First-principles data

When the (110) NaSrAs surface (F-43m) (thickness t = 7.6 Å) is calculated with rVV10 (remark: doubtful: it includes the strain energy of another functional's geometry), the surface energy is 0.6 J/m^2.
We ran EAM (force field) on the (100) Fe3Ni7 surface (C2/m) (thickness t = 12.4 Å) and found that its surface energy is 1.9 J/m^2.
We ran DFT (r2SCAN) on the (100) V5Al3 surface (I-4m2) (thickness t = 3.7 Å) and found that its surface energy is 2.4 J/m^2.
We ran SevenNet-0 (machine-learned potential) on the (100) surface of YNbN2 (Pnma) (5.6 Å film) and found that its surface energy is 1.8 J/m^2.
We ran optB86b-vdW on the (110) MgTiAu4 surface (P4/mmm) (thickness t = 9.6 Å) (remark: doubtful: it includes the strain energy of another functional's geometry) and found that its surface energy is 1.3 J/m^2.
We ran DFT (r2SCAN) on the (010) surface of ZnMoO4 (P21/c) (10.2 Å film) and found that its surface energy is 0.3 J/m^2.
We ran hybrid DFT (HSE06) on the (100) YPd7Si2 surface (I4/mmm) (thickness t = 6.0 Å) (remark: doubtful: it includes the strain energy of another functional's geometry) and found that its surface energy is 1.5 J/m^2.
When the (010) Co2AgCu2Al5 surface (Cm) (thickness t = 4.0 Å) is calculated with hybrid DFT (HSE06) (remark: doubtful: it includes the strain energy of another functional's geometry), the surface energy is 1.5 J/m^2.
When the (100) Ta2PtPd4 surface (C2/m) (thickness t = 8.9 Å) is calculated with hybrid DFT (HSE06) (remark: doubtful: it includes the strain energy of another functional's geometry), the surface energy is 2.2 J/m^2.
We ran hybrid DFT (HSE06) on the (001) NbMn4P2 surface (P4_2/mnm) (thickness t = 3.6 Å) (remark: doubtful: it includes the strain energy of another functional's geometry) and found that its surface energy is 2.8 J/m^2.
When the (110) MnAuAg surface (I4mm) (thickness t = 7.1 Å) is calculated with DFT (LDA) (remark: doubtful: it includes the strain energy of another functional's geometry), the surface energy is 1.7 J/m^2.
When the (010) Th2Al2C3 surface (Pnnm) (thickness t = 17.3 Å) is calculated with PET-MAD-S 1.6 (machine-learned potential), the surface energy is 2.2 J/m^2.
We ran DFT (r2SCAN) on the (001) ordered Na0.8Li0.2I surface (Immm) (thickness t = 11.2 Å) and found that its surface energy is 0.2 J/m^2.
We ran HISS on the (010) TaW3Mo4 surface (Immm) (thickness t = 11.2 Å) (remark: doubtful: it includes the strain energy of another functional's geometry) and found that its surface energy is 3.7 J/m^2.
When the (100) ordered Ga0.6Al0.4P surface (Imm2) (thickness t = 5.8 Å) is calculated with hybrid DFT (HSE06), the surface energy is 1.0 J/m^2.
When the (11-20) YZrB4 surface (P6/mmm) (thickness t = 6.4 Å) is calculated with DFT (PBEsol), the surface energy is 3.1 J/m^2.